DFT results

- RuPd3Ge2Si2 (P4mm): r2SCAN magnetic moment per atom 0.1 Bohr magnetons per atom
- Ce3 Ge2 Pt4 Si2 (Immm, #71), at 6 GPa: MS-B86bl magnetic moment per atom 0.1 Bohr magnetons per atom
- C4H12Br4FeP (F-43m, #216), at 0.5 GPa: HSE06+D3 magnetic moment per atom 0.2 Bohr magnetons per atom
- Br5 Cl1 Cr1 Cs2 (I4mm, #107), FM: WC magnetic moment per atom 0.2 Bohr magnetons per atom
- calcite-type ferric borate, -1% [0001] uniaxial strain: r2SCAN magnetic moment per atom 0.0 Bohr magnetons per atom
- MnFe3Co3 (Fmm2), -1.2% uniaxial strain along [010]: r2SCAN magnetic moment per atom 2.4 Bohr magnetons per atom
- Fe2 Mn5 Pt7 (P4/mmm, #123): mBEEF (remark: not the ground state) magnetic moment per atom 2.1 Bohr magnetons per atom
- Ca2 Co1 Ni3 (C2/m, #12): HSE12 magnetic moment per atom 0.1 Bohr magnetons per atom
- Ag1 Mn1 Te2 Tl1 (F222, #22), at 2 GPa: HSE06 magnetic moment per atom 0.0 Bohr magnetons per atom
- FeCo4Pt6Ni (Pmm2): LDA magnetic moment per atom 1.0 Bohr magnetons per atom
- NpAsTe (P4/nmm), +1% uniaxial strain along [001]: LDA magnetic moment per atom 1.2 Bohr magnetons per atom
- Co4 Cu3 (R-3m, #166): PBEsol magnetic moment per atom 0.9 Bohr magnetons per atom
- Ba2 Co1 N1 Pt1 (P4/mmm, #123), at 2 GPa: HSE06 magnetic moment per atom 0.0 Bohr magnetons per atom
- F1 O1 Tb1 (Cmme, #67): r2SCAN (remark: doubtful: the cell isn't fully relaxed) magnetic moment per atom 0.0 Bohr magnetons per atom
- Ti2VCr2N5 (R3m): PBEsol (remark: doubtful) magnetic moment per atom 0.4 Bohr magnetons per atom
- Al1 Co1 U1 (P-62m, #189), +2.25% isotropic strain within the (0001) plane: r2SCAN (remark: doubtful: a reported test of magnetic order or of stability may not show what is said of it) magnetic moment per atom 0.5 Bohr magnetons per atom
- langasite Ba3Fe3Si2TaO14, uud state: r2SCAN magnetic moment per atom 0.2 Bohr magnetons per atom
- Mn5 Zn1 (Cmmm, #65), using the Mn5Al cell parameters: PBEsol magnetic moment per atom 0.5 Bohr magnetons per atom
- Na2 O4 Sc1 Ti1 (P2/m, #10): TASK magnetic moment per atom 0.1 Bohr magnetons per atom
- As2 Cs1 O7 V1 (C2, #5), +4.5% (010) biaxial strain, out-of-plane dimension fixed: PBEsol magnetic moment per atom 0.2 Bohr magnetons per atom
- Al4 Co1 O8 Zn1 (F-43m, #216): HSE06 magnetic moment per atom 0.2 Bohr magnetons per atom
- TaNb2Co8Al (R3m): PBEsol magnetic moment per atom 0.0 Bohr magnetons per atom
- Co15 Fe1 Ni4 (P4/mmm, #123): PBEsol magnetic moment per atom 1.5 Bohr magnetons per atom
- CoPt4 (I4/mmm), spins ferromagnetic: r2SCAN magnetic moment per atom 0.7 Bohr magnetons per atom
- Cd1 Cr1 F6 (R-3, #148): r²SCANh magnetic moment per atom 0.2 Bohr magnetons per atom
- Cr2ZrTiN4 (C2/m), spins up-up-down: LDA (VWN) magnetic moment per atom 0.1 Bohr magnetons per atom
- Cr1 Fe3 Te4 (P-43m, #215), -3% (001) biaxial strain, out-of-plane dimension fixed: v2-sregTM magnetic moment per atom 1.0 Bohr magnetons per atom
- Ag3 Al3 Co2 (P4/mmm, #123): PBEsol+SOC magnetic moment per atom 0.1 Bohr magnetons per atom
- VPt3 (Pm-3m), +1% biaxial strain in the (001) plane: r²SCAN-L magnetic moment per atom 0.3 Bohr magnetons per atom [lab value: unstrained VPt3 (Cu3Au type, Pm-3m): saturation moment per atom 0.0253 μB (atomically ordered)]
- Fe5 Si7 (I4mm, #107): AM05 magnetic moment per atom 0.1 Bohr magnetons per atom
- As2 C1 Mn6 (P-31m, #162), at 10 GPa: TASK magnetic moment per atom 1.9 Bohr magnetons per atom
- Ni1 O4 V1 (P2/c, #13): HLE17 magnetic moment per atom 0.2 Bohr magnetons per atom